DFT results

rhombohedral TiNbCN (R3m, rhombohedral), (11$\bar{2}$0) surface, 6.1 Å film / DFT (PBE) / electronic density of states near the Fermi level (within about 0.2 eV): 0.429 states/eV per atom
orthorhombic ZrTiSi$_{2}$ (Pmc2$_{1}$, orthorhombic) / DFT-LDA / electronic density of states near the Fermi level (within about 0.2 eV): 0.295 states/eV per atom
rhombohedral GST124 (R3m, rhombohedral), two-dimensional crystal, 2 layers / DFT (r2SCAN) (remark: doubtful) / EA: 4.1 eV
Bi4Sb2STe8 (C2/m), sheet, 2 layers / hybrid DFT (HSE06) / EA: 4.4 eV
monoclinic Al$_{2}$PAs (Pm, monoclinic) / PBE0 / calculated energy gap: 2.7 eV
NbWS3Se (Pmm2) / DFT-LDA / electronic density of states near the Fermi level (within about 0.4 eV): 0.419 states/eV per atom
MoSTe (P3m1), neutral Mo vacancy (site 2 of 4), 36-atom cell / DFT-LDA / electronic density of states near the Fermi level (within about 0.4 eV): 0.282 states/eV per atom
tetragonal LiFeP (P4/nmm, tetragonal), (100) surface, 5.5 Å film / DFT (r2SCAN) (remark: doubtful) / electronic density of states near the Fermi level (within about 0.2 eV): 0.710 states/eV per atom
1T-titanium diselenide, two-dimensional crystal, 3 layers / PBE+D3(BJ) / mean nearest-neighbor separation: 2.543 Å / thickness excluding van der Waals radii: 14.99 Å / mean interlayer distance: 5.924 Å
orthorhombic LaSb$_{2}$As$_{3}$ (Amm2, orthorhombic), under +1.5% of biaxial strain in the (10-10) plane (on the ordered crystal's own axes) / DFT (PBE) / electronic density of states near the Fermi level (within about 0.4 eV): 0.395 states/eV per atom
hexagonal nickel(II) selenide, neutral selenium vacancy defect, 32-atom cell, Ni-rich / DFT (PBEsol) / ΔE$_{f}$: 0.9 eV
Ge4SSeTe2 (P21/m), sheet, 2 layers / rev-vdW-DF2 / mean nearest-neighbor separation: 2.636 Å / thickness excluding van der Waals radii: 20.40 Å / mean interlayer distance: 11.71 Å
trigonal MgZnO$_{2}$ (P3m1, trigonal), (11$\bar{2}$0) surface, 9.9 Å film / HSE06@PBE / calculated energy gap: 3.8 eV [lab value: Mg0.5Zn0.5O (alloy): band gap 4.5 eV (film)]
orthorhombic NbMo$_{2}$WSe$_{8}$ (Pmm2, orthorhombic) / GFN1-xTB (tight binding) / electronic density of states near the Fermi level (within about 0.4 eV): 0.319 states/eV per atom / isotropic shear modulus μ (Hill approximation): 25.53 GPa / Young's modulus E in the Hill approximation: 65.32 GPa / maximum zone-centre vibrational frequency of the computational cell: 298.2 cm^-1 / formation energy referenced to the Pmm2 phases of NbMo$_{3}$Se$_{8}$ and NbW$_{3}$Se$_{8}$: -9.211 meV per atom / Poisson's ratio (Hill): 0.279
fluorite-type Al$_{2}$Cu / DFT (PBEsol) / electronic density of states near the Fermi level (within about 0.4 eV): 0.282 states/eV per atom
orthorhombic W$_{4}$GeSi$_{7}$ (Amm2, orthorhombic), neutral silicon vacancy defect (site 3 of 5), 24-atom cell, from the pure elements / DFT (r2SCAN) / ΔE$_{f}$: 2.3 eV